DFT results

Compound	System	Method	Remark	Vertical transition level relative to the valence band maximum of Al$_{0.25}$Ga$_{0.75}$N, q = -2 → -3 [eV]	Franck-Condon shift in the final state of the -2 → -3 charge transition [eV]	Vertical transition level relative to the valence band maximum of Al$_{0.25}$Ga$_{0.75}$N, q = -3 → -2 [eV]	Franck-Condon shift in the final state of the -3 → -2 charge transition [eV]	Configuration-coordinate difference ΔQ between the -2 and -3 charge states [amu^½ Å]
aluminum vacancy (V_Al) in the vicinity of the Al$_{2}$O$_{3}$/Al$_{0.25}$Ga$_{0.75}$N(0001) interface	6.0 Å into the Al0.25Ga0.75N from interface 1, the Ga face, (0001), of Al0.25Ga0.75N against Al2O3, at a site bonded to 4 N	HSE06	one site in one model; this method missed its lab check	3.19	0.73	1.88	0.59	1.7